Calculated properties

hexagonal CuBa2Te3 in P-6, No. 174 | PBE+D3(BJ) | density of states at the Fermi level 1.468 states/eV per atom
Pt4GeSi3 in Pm, at 16 GPa | RPBE | density of states at the Fermi level 0.216 states/eV per atom
trigonal AlZr3HfYN2 in P3m1, No. 156, at 10 gigapascals | optB88-vdW | density of states at the Fermi level 0.542 states/eV per atom
W in Im-3m | DFT (PBE) | density of states at the Fermi level 0.442 states/eV per atom | mean Fermi velocity 8.085 10⁵ m/s | shear modulus (Hill average) 150.1 GPa | Young's modulus (Hill average) 387.3 GPa | elastic constant C11 518.5 GPa | elastic constant C12 201.7 GPa; vs experiment: shear modulus = 160.6 GPa (293 K), Young's modulus = 400 GPa (wire), C11 = 501 GPa (bcc), C12 = 205 GPa (cubic, single crystal, 298 K, adiabatic)